formula & symmetry & case & method & result \\
\hline
shandite-type Ni$_3$In$_2$Se$_2$ & - & N-for-Se substitution, 1 in 8 & optB86b-vdW & density of states within about 0.4 eV of the Fermi level 0.498 states/eV per atom \\
Zr3Pd2Al & P4/mmm & - & LDA & density of states within about 0.4 eV of the Fermi level 0.905 states/eV per atom \\
RhCo$_2$ & P4/nmm, #129 & - & optPBE-vdW & density of states within about 0.2 eV of the Fermi level 1.331 states/eV per atom; spin polarisation near the Fermi level -27.48 %; largest spin moment on one atom 1.629 μB \\
(110)-oriented MgLaYAl surface & F$\bar{4}$3m, #216 & 10.6 Å film & MACE-MPA-0 (machine-learned potential) & surface energy 0.9 J/m2 \\